First-principles data

Q: What does HSE06 hybrid DFT give for hexagonal cobalt monosulfide (remark: without LO-TO splitting)?
A: The highest phonon wavenumber at q = 0 (without LO–TO splitting) is 326 1/cm.

Task: estimate the HSE06 hybrid DFT result for KF₂ [I4/mmm] (remark: without LO-TO splitting).
Answer: highest phonon wavenumber at q = 0 (without LO–TO splitting) 450 1/cm

Q: What does BEEF-vdW give for AgAl₃ [Pmmm] (cell parameters taken from NiAl₃) (remark: without LO-TO splitting)?
A: The highest phonon wavenumber at q = 0 (without LO–TO splitting) is 412 1/cm.

Q: What does r2SCAN meta-GGA give for Ga₃AsSb₂ [Pmm2] (remark: without LO-TO splitting)?
A: The highest phonon wavenumber at q = 0 (without LO–TO splitting) is 246 1/cm.

Q: What does PET-OMat-S (machine-learned potential) give for AgTi4 [I4/mmm] (remark: without LO-TO splitting)?
A: The highest phonon wavenumber at q = 0 (without LO–TO splitting) is 252 1/cm.

Task: estimate the PET-MAD-S 1.6 (machine-learned potential) result for In₅PAs₂Sb₂ [C2/m] (+2.25% [001]/[010] shear strain) (remark: without LO-TO splitting).
Answer: highest phonon wavenumber at q = 0 (without LO–TO splitting) 220 1/cm

Q: What does PET-OMat-S (machine-learned potential) give for Ag3InSb2 [I4/mmm] (remark: without LO-TO splitting)?
A: The highest phonon wavenumber at q = 0 (without LO–TO splitting) is 159 1/cm.

Task: estimate the DFT (PBEsol) result for In₃GaAlSb₅ [R3m] (+3% [0001]/[11̄00] shear strain) (remark: without LO-TO splitting).
Answer: highest phonon wavenumber at q = 0 (without LO–TO splitting) 308 1/cm